DFT results

r2SCAN predicts that rock-salt LaN [Fm-3m] (+3% shear strain between [110] and [001]) has a strain-induced change in total energy of 3.873 meV atom⁻¹ and a shear stress τ of 2.254 GPa.
CHGNet 0.3.0 (machine-learned potential) predicts that Zn5SSe2Te2 [Imm2, #44] (uniaxial strain ε = -0.8% along [100]) has a strain-induced change in total energy of 0.188 meV atom⁻¹ and a longitudinal stress in uniaxial tension (+) or compression (−) of -0.225 GPa.
PBE gives Ag5CuSn2 [Pmm2, #25] (biaxially strained by -3% in the (010) plane, cell otherwise fixed) (remark: doubtful) a strain-induced change in total energy of 21.58 meV atom⁻¹.
PBEsol predicts that HgZnSeTe [P2, #3] ((001) in-plane biaxial strain of +3%) has a strain-induced change in total energy of 8.248 meV atom⁻¹ and a mean in-plane stress σ∥ (positive = tensile) of 1.743 GPa.
Stillinger-Weber (force field) predicts that a sheet of MoSeTe (+3% uniaxial strain along a shortest lattice vector, other dimensions held) has a strain-induced change in total energy of 8.677 meV atom⁻¹ and a 2D uniaxial stress σ (positive in tension) of 2.651 N/m.
PET-OMat-S (machine-learned potential) predicts that Li2MgMnPd4 [R-3m, #166] (biaxially strained by -3.6% in the (0001) plane, cell otherwise fixed) has a strain-induced change in total energy of 29.00 meV atom⁻¹ and a mean in-plane stress σ∥ (positive = tensile) of -9.692 GPa.
PBEsol gives Al4PAs3 [Amm2] (-1.6% biaxial strain in the (001) plane) a strain-induced change in total energy of 4.161 meV atom⁻¹ and a mean in-plane stress σ∥ (positive = tensile) of -1.880 GPa.
EAM (force field) gives Ti2CoCu [P4/mmm, #123] (+6.75% shear deformation between [100] and [001]) a strain-induced change in total energy of 18.02 meV atom⁻¹ and a shear stress τ of 5.910 GPa.
PET-MAD-S 1.6 (machine-learned potential) predicts that Hf3Zr2N5 [R-3m, #166] (biaxially strained by +2% in the (0001) plane, cell otherwise fixed) has a strain-induced change in total energy of 14.18 meV atom⁻¹ and a mean in-plane stress σ∥ (positive = tensile) of 9.225 GPa.
PBEsol gives Al3NPAs [P3m1, #156] ((0001) in-plane biaxial strain of +1%) a strain-induced change in total energy of 1.884 meV atom⁻¹ and a mean in-plane stress σ∥ (positive = tensile) of 1.796 GPa.
PBEsol predicts that SnGe2O6 [C2/c, #15] ((001) in-plane biaxial strain of -0.5%) has a strain-induced change in total energy of 0.303 meV atom⁻¹ and a mean in-plane stress σ∥ (positive = tensile) of -0.797 GPa.
rigid-ion Morse (force field) gives BaSrZr2O6 [Amm2] (+0.75% uniaxial strain along [010]) (remark: doubtful) a strain-induced change in total energy of 0.583 meV atom⁻¹ and a longitudinal stress in uniaxial tension (+) or compression (−) of 1.707 GPa.
PET-OMat-S (machine-learned potential) predicts that LaNiGa2 [Cmmm] (+3.6% uniaxial strain along [010], other dimensions held) has a strain-induced change in total energy of 11.17 meV atom⁻¹ and a longitudinal stress in uniaxial tension (+) or compression (−) of 4.750 GPa.
PBE predicts that Sc2Ta2GaAs [F222, #22] (biaxially strained by +1.6% in the (010) plane, cell otherwise fixed) has a strain-induced change in total energy of 7.885 meV atom⁻¹ and a mean in-plane stress σ∥ (positive = tensile) of 4.168 GPa.
MACE-MPA-0+D3(BJ) (machine-learned potential) predicts that Hf4SSe7 [Cm, #8] ((100) in-plane biaxial strain of -2.4%) has a strain-induced change in total energy of 11.86 meV atom⁻¹ and a mean in-plane stress σ∥ (positive = tensile) of -3.524 GPa.
PET-OMAD-S (machine-learned potential) predicts that NbWC [P3m1, #156] (uniaxial strain ε = +1% along [11-20]) has a strain-induced change in total energy of 1.091 meV atom⁻¹ and a longitudinal stress in uniaxial tension (+) or compression (−) of 2.875 GPa.
PET-MAD-S 1.6 (machine-learned potential) gives MgZnO2 [P-3m1, #164] (uniaxial strain ε = +2.4% along [11-20]) a strain-induced change in total energy of 4.222 meV atom⁻¹ and a longitudinal stress in uniaxial tension (+) or compression (−) of 5.767 GPa.
PBEsol gives brownmillerite-type Sr2In2O5 (uniaxial strain ε = -0.8% along [100]) a strain-induced change in total energy of 0.369 meV atom⁻¹ and a longitudinal stress in uniaxial tension (+) or compression (−) of -0.820 GPa.
PBEsol gives Mn4HgPb [P-6m2, #187] ((10-10) in-plane biaxial strain of +2.4%) (remark: doubtful) a strain-induced change in total energy of 8.131 meV atom⁻¹.
PET-OMat-S (machine-learned potential) predicts that Sn6C5 [C2/m, #12] (+4.5% shear deformation between [010] and [001]) has a strain-induced change in total energy of 6.407 meV atom⁻¹ and a shear stress τ of 2.906 GPa.
rigid-ion Morse (force field) predicts that Sr2ZrSnO6 [I4/m, #87] ((100) in-plane biaxial strain of -2.4%) has a strain-induced change in total energy of 16.57 meV atom⁻¹ and a mean in-plane stress σ∥ (positive = tensile) of -8.375 GPa.
LAK predicts that RuIr4Co3 [P2] (+6.75% shear strain between [001] and [010]) (remark: doubtful) has a strain-induced change in total energy of 25.47 meV atom⁻¹ and a shear stress τ of 9.668 GPa.
PET-MAD-S 1.6 (machine-learned potential) gives InAl3N4 [P3m1, #156] ((0001) in-plane biaxial strain of -2%) a strain-induced change in total energy of 11.62 meV atom⁻¹ and a mean in-plane stress σ∥ (positive = tensile) of -8.224 GPa.
SevenNet-0 (machine-learned potential) gives WTiO4 [Cmmm, #65] ((100) in-plane biaxial strain of -1.5%) (remark: doubtful: it relaxed to a cell whose proportions differ from the given one's by over 8%) a strain-induced change in total energy of 7.999 meV atom⁻¹ and a mean in-plane stress σ∥ (positive = tensile) of -7.399 GPa.